Simulation summary

We ran ωB97M-V//ωB97X-D3(BJ) on gaseous Mn(CO) (name: carbonylmanganese) and found that its Mn 4s share of the orbital emptied by vertical ionization is 100 % and its root-mean-square radius of the orbital emptied by vertical ionization is 1.9 Å.

We ran ωB97M-V//ωB97X-D3(BJ) on gaseous MnMe (name: methylmanganese) (remark: a ground state's spin is unsure) and found that its Mn 4s share of the orbital emptied by vertical ionization is 52 %, its C 2p share of the orbital emptied by vertical ionization is 25 %, its C 2s share of the orbital emptied by vertical ionization is 5 %, its share of the orbital emptied by vertical ionization that lies outside the free atoms' occupied shells is 17 % and its root-mean-square radius of the orbital emptied by vertical ionization is 2.0 Å.

When gaseous MnF (name: manganese monofluoride) is calculated with ωB97M-V//ωB97X-D3(BJ), the Mn 4s share of the orbital emptied by vertical ionization is 76 %, the F 2p share of the orbital emptied by vertical ionization is 6 %, the share of the orbital emptied by vertical ionization that lies outside the free atoms' occupied shells is 14 % and the root-mean-square radius of the orbital emptied by vertical ionization is 1.7 Å.